Computed values

Calculations on an O vacancy–NH complex near the amorphous SiO2/amorphous InGaZnO4 interface (model 2) (2.3 Å into the amorphous InGaZnO4 from interface 1) with DFT-HSE06 (remark: one site in one model; the passivant doesn't stay bonded at the defect; includes a wider rearrangement of the stack; an unsure charge correction; this method missed its lab check) yield a (+4/+3) charge transition level above the VBM of amorphous InGaZnO4 of 1.05 eV and a (+3/+2) charge transition level above the VBM of amorphous InGaZnO4 of 1.54 eV. With TASK, we obtain for N on O's site with added F near the interface of amorphous Al2O3 on amorphous InGaZnO4 (6.5 Å into the amorphous InGaZnO4 from interface 1) (remark: one site in one model; includes a wider rearrangement of the stack; an unsure charge correction; its depth differs with its charge; the same calculation in HSE06 missed its lab check) a (+4/0) charge transition level above the VBM of amorphous InGaZnO4 of 1.44 eV and a (+4/-2) charge transition level above the VBM of amorphous InGaZnO4 of 1.40 eV.